Calculations on a SrTiO3/BaZrO3 superlattice (perovskite structure, (001) orientation) (2 and 2 cation planes in turn, stress-free, space group Pc, pseudocubic axes a ≤ b) with GGA-PBEsol (remark: not checked against measurements; omits the quantum motion that keeps real SrTiO3 non-polar) yield a mean polar displacement of Ti along a of 0.162 Å, a mean polar displacement of Ti along b of 0.162 Å and a mean polar displacement of Ti along c of 0.045 Å.

With PBEsol (partly with r2SCAN force constants) + T-matrix and Boltzmann transport, we obtain for an As atom occupying a Zr lattice site in monoclinic O2Zr (P21/c) (defects of charge -1 at 1×10²⁰ cm⁻³, no scattering by free electrons or holes, mean over crystal directions) (remark: the same calculation in r2SCAN missed its lab check on dopants that give free carriers; the defect's scattering is probably a little low; the host's anharmonic force constants fit less well than usual) a lattice thermal conductivity at 300 K (free paths limited by boundaries to 20 nm) of 4.77 W/(m K), a lattice thermal conductivity at 300 K (free paths limited by boundaries to 100 nm) of 6.94 W/(m K) and a lattice thermal conductivity at 300 K (free paths limited by boundaries to 1000 nm) of 9.07 W/(m K).

With r2SCAN+rVV10, we obtain for polar orthorhombic (Pca21) Hf0.5Zr0.5O2 with Ti on 6.25% of the cation sites (ε_biax = +1%, (001) film, one Hf15Zr15Ti2O64 SQS, monodomain, axes: 1 long, 3 along P (P = 0 in fluorite)) (remark: not checked against measurements) a piezoelectric constant e33 of -2.20 C/m², a piezoelectric constant e31 of -3.27 C/m², a piezoelectric constant e32 of -2.29 C/m², a piezoelectric constant e15 of -0.60 C/m² and a piezoelectric constant e24 of 0.55 C/m².

With r2SCAN+rVV10, we obtain for the 180° polarization domain wall on (11-20) in wurtzite-structure CdS (armchair 180° wall, a-lattice strained biaxially by +3%, ⊥ Ps) (remark: this method missed its lab check) an expansion across the wall of 10 pm.

With r2SCAN+rVV10 on rev-vdW-DF2 geometries, we obtain for one Cu atom on free-standing monolayer 1H-TaS2 with one Ta vacancy (remark: this method missed its lab check; noisy, as this method makes the sheet falsely magnetic) a binding energy (at its deepest site, against the free atom, positive if bound) of 5.69 eV, an energy relative to the free atom (at the transition state for passing through) of -4.95 eV, an energy relative to an adatom on the pristine sheet (at its deepest site) of -2.45 eV and an energy relative to an adatom on the pristine sheet (at the transition state for passing through) of -1.70 eV.

With HSE06 on r2SCAN geometries, we obtain for an O atom (bonded to 2 In and 1 Zn at 1.89 to 2.12 Å) in amorphous InGaZnO4 (defect-free, quenched sample 6) (remark: such values missed their lab check; a learned potential made the glass) a quadrupole coupling C_Q of ¹⁷O of -4.25 MHz.

With HISS, we obtain for a-In-Ga-Zn-O (In:Ga:Zn = 2:1:1) containing an O_i defect (at the position where it settles into a peroxide moiety at charge 0, one O threefold coordinated by In at 2.25, 2.27 and 2.28 Å, the other twofold at 2.15 and 2.59 Å) (remark: a learned potential made the glass; not checked against measurements, and a related check on crystals missed; one site in one model) a transition level below conduction band (0/-2) of 1.73 eV and a transition level above valence band (0/-2) of 1.66 eV.

Calculations on a 6-atom Rh cluster on clean beta-phase Si3N4(0001) (lowest-lying isomer found, unreacted with the support) with r2SCAN+rVV10 (remark: this method missed its lab check; a larger cell may hold a lower, longer shape; rests on an intact structure that is metastable against reacting with the surface; the program warned about an electronic state; the surface is metastable, as it has a lower form) yield a binding energy per atom against isolated adatoms (positive if bound) of 0.09 eV, an energy to detach one atom as an isolated adatom of 0.03 eV, an energy per atom relative to the bulk metal of 0.65 eV, a binding energy per atom against free atoms (positive if bound) of 5.14 eV, an energy to split into adsorbed clusters of 4 and 2 atoms of -0.11 eV and an energy to split into adsorbed clusters of 3 and 3 atoms of -1.03 eV.

With DD-RSH-CAM, we obtain for a P atom occupying an Al lattice site in AlAs a highest stable charge of 2 e and a lowest stable charge of -1 e.

Calculations on gaseous La(NH2)3 (name: triamidolanthanum) with ωB97M-V//ωB97X-D3(BJ) yield a N 2p share of the orbital emptied by vertical ionization of 97 % and a root-mean-square radius of the orbital emptied by vertical ionization of 2.5 Å.

With r2SCAN + spin-orbit coupling, we obtain for Ba2Ge4Ir4Mg (Cmcm) (r2SCAN-optimized geometry with lattice parameters b < a < c) a ballistic conductance per area (across the (111) plane) of 0.147 ×10¹⁵ S/m².

With rev-vdW-DF2, we obtain for the reaction chain-C6* → CCCC* + C2* on Al-terminated γ-TiAl(110) (chain-C6: a chain of bare carbon atoms) (remark: this method missed its lab check) an activation barrier from the adsorbed reactant of 1.02 eV.

Calculations on a Zn atom (bonded to 4 O at 1.96 to 2.00 Å) in a-Ga-Zn-O (cation ratio Ga:Zn = 1:5) (quenched structure 2, no defects) with LAK on r2SCAN geometries (remark: such values missed their lab check; a learned potential made the glass) yield a quadrupole coupling C_Q of ⁶⁷Zn of -15.9 MHz.

Calculations on gaseous InMe3⁺ (doublet, cation of: trimethylindium (TMIn)) with ωB97X-D3(BJ) yield a Hirshfeld charge on the In atom of 0.81 e, a least positive Hirshfeld charge on one methyl ligand of -0.01 e, a most positive Hirshfeld charge on one methyl ligand of 0.22 e, a Hirshfeld spin population on the In atom of 0.14, a lowest Hirshfeld spin population on one methyl ligand of 0.04 and a highest Hirshfeld spin population on one methyl ligand of 0.78.

With ωB97M-V/SMD//B3LYP-D4, we obtain for the cleavage of the Ti–O bond by HCl in water for the Ti(OH)2F-OTi(OH)3 cluster model of TiO2 (3 extra explicit H2O, [preassociated etchant] = 1 M, via initial coordination of the entering group to the metal) (remark: this method missed its lab check; the change with temperature is unreliable; the metal has fewer neighbors than in many solids, so may react far more easily than its film; the metal may hold too few waters; ωB97M-V's barriers on metals are below measured ones; forms with a further bridge, which can be much lower, were left out) a Gibbs energy barrier at 80 °C (largest rise from the reactants or any minimum reached first) of 32.4 kJ/mol and a log10 of the Eyring rate per bond in s⁻¹ (80 °C, 1 mol/L of preassociated etchant) of 8.1.

Calculations on Al-doped Σ9 (114)[1-10] symmetric tilt grain boundary in bcc Mo (one solute per 0.84 nm² of boundary area) with GGA-PBEsol (remark: only its sign in r2SCAN was checked against measurements) yield a Rice-Wang change in the work of separation per solute atom (negative if embrittling) (solute at its most stable site on either fracture surface) of -0.84 eV.